Task: estimate the PBEsol result for orthorhombic LaRh6In5 (Cmmm).
Answer: mean density of states in a window of roughly ±0.4 eV centred on E_F 0.395 states/eV per atom

Task: estimate the r²SCAN result for a neutral Ni vacancy (site 3 of 3) in PtNi3 (I4/mmm) (32-atom cell).
Answer: mean density of states in a window of roughly ±0.4 eV centred on E_F 1.065 states/eV per atom, spin polarisation in the vicinity of the Fermi level -73.55 %, total magnetization of the cell 21.7 Bohr magnetons and largest on-site spin moment 0.996 Bohr magnetons

Task: estimate the r²SCAN result for Bi2WO6 (Aea2).
Answer: theoretical electronic band gap 2.31 eV

Q: What does HSE06 give for the (100) facet of tetragonal ScRuPtSn (I-4m2) (6.4 Å film)?
A: The mean density of states in a window of roughly ±0.2 eV centred on E_F is 0.510 states/eV per atom.

Q: What does r²SCAN give for a neutral Ta vacancy (site 2 of 2) in Ta5Nb3C8 (P4/mmm) (32-atom cell)?
A: The mean density of states in a window of roughly ±0.4 eV centred on E_F is 0.306 states/eV per atom.

Task: estimate the HSE12 result for thortveitite-type In2Ge2O7 (C2/m).
Answer: theoretical largest E_g near the Fermi energy 4.396 eV and theoretical HOMO-LUMO energy gap ΔE_HL 4.396 eV
Experiment gives it a band gap of 4.43 eV.

Task: estimate the PBEsol result for Zr substituting for Nb in B-Nb2O5 (C2/c) (1 in 8) (remark: doubtful: the moment doesn't fit the electron count, so bands are partly filled on this k-mesh).
Answer: total magnetization of the cell 0.565 Bohr magnetons and largest on-site spin moment 0.061 Bohr magnetons

Task: estimate the r2SCAN+D3(BJ) result for monoclinic Cs2PtIClBr2 (Pm).
Answer: ⟨ε_∞⟩ 2.962 and zero-frequency electronic refractive index (directional average) 1.721

Task: estimate the r²SCAN result for a neutral La vacancy (next to 6 La and 8 Mg) in Mg4La3Sc (P4/mmm) (32-atom cell, from the pure elements).
Answer: defect formation enthalpy ΔH_f 1.75 eV

Q: What does MACE-MPA-0 (machine-learned potential) give for rhombohedral Sn2Si4CGe5 (R3)?
A: The Voigt–Reuss–Hill shear modulus is 25.00 GPa, the VRH-averaged elastic modulus E is 64.96 GPa, the elastic modulus C11 is 83.57 GPa, the elastic modulus C12 is 35.09 GPa, the elastic modulus C13 is 35.37 GPa and the elastic modulus C33 is 110.9 GPa.

Task: estimate the TM result for the (100) facet of orthorhombic Zr2CSi (Pmn2_1) (6.4 Å film).
Answer: electron work function 3.21 eV

Task: estimate the MACE-MPA-0 (machine-learned potential) result for monoclinic InGa2Al2P5 (Cm) (remark: without LO-TO splitting).
Answer: top zone-centre optical mode 418 cm^-1